{"formula": "cubic ordered Mg0.125Zn0.875Se", "sg": "F-43m, No. 216", "case": "Mo_i center, chemically ordered alloy", "xc": "r2SCAN", "net atomic charge of Mo from Bader analysis, defect charge state +3 [e]": 1.17, "net atomic charge of Mo from Bader analysis, defect charge state +2 [e]": 0.92, "net atomic charge of Mo from Bader analysis, defect charge state +1 [e]": 0.68, "net atomic charge of Mo from Bader analysis, defect charge state 0 [e]": 0.39}
{"formula": "rhombohedral Bi2Te3", "sg": "R-3m, No. 166", "case": "Mo_i center", "xc": "r2SCAN+rVV10", "remark": "this charge state isn't settled", "net atomic charge of Mo from Bader analysis, defect charge state +1 [e]": 0.67}